First-principles data

methylated amorphous SiO2 with 2.8 Si-CH3/nm² and 1.4 OH/nm² (model of SiOCH), reaction O-H* + PCl3 → O-PCl2* + HCl, 1.45 nm² cell, gas at 10 Pa by transition-state theory on r2SCAN+rVV10 (remark: not checked against measurements; one patch of a glass that a learned potential made; the slab may have a lower form) => activation energy from the local Arrhenius slope for gaseous product desorption at 250 °C 0.19 eV, log10(ν_des / s⁻¹) of the gaseous product at 250 °C 14.0, log10 of the first-order rate constant for desorption of the gaseous product in s⁻¹ at 250 °C 12.2
amorphous HfO2 with 6.7 OH per nm², reaction O-H* + SiMe3(NMe2) → O-SiMe3* + HNMe2 (SiMe3(NMe2) = (dimethylamino)trimethylsilane), 1.19 nm² cell, gas at 10 Pa by transition-state theory on ωB97M-V//r2SCAN+rVV10 (remark: not checked against measurements; one patch of a glass that a learned potential made; other bonds change too) => activation energy from the local Arrhenius slope for gaseous product desorption at 250 °C 0.60 eV, log10 of the first-order rate constant for desorption of the gaseous product in s⁻¹ at 250 °C 10.9
amorphous Al2O3 film surface with an areal OH density of 7.2/nm², reaction O-H* + APTES → O-Si(OEt)2(C3H8N)* + EtOH (APTES = (3-aminopropyl)triethoxysilane), 1.11 nm² cell, gas at 10 Pa by transition-state theory on rev-vdW-DF2//r2SCAN+rVV10 (remark: not checked against measurements; one patch of a glass that a learned potential made; the slab has a lower form) => activation energy from the local Arrhenius slope for gaseous product desorption at 250 °C 0.87 eV, log10 of the first-order rate constant for desorption of the gaseous product in s⁻¹ at 250 °C 8.8
non-crystalline Si3N4 with 4.3 surface NH2 and 4.3 surface NH per square nanometer, reaction C6H4N3* + H* → benzotriazole at a full inhibitor layer of benzotriazole (bound by benzotriazole + NH2* → C6H4N3* + NH3; 3.4 per nm²), 1.16 nm² cell by transition-state theory on HSE06-D3(BJ)//r2SCAN+rVV10 (remark: r2SCAN+rVV10 missed its lab check on layers' densities and losses; its edge-sharing tetrahedra may be unusually reactive; one patch of a glass that a learned potential made; the slab has a lower form) => activation energy from the local Arrhenius slope for gaseous product desorption at 250 °C 0.40 eV, log10 of the first-order rate constant for desorption of the gaseous product in s⁻¹ at 250 °C 12.2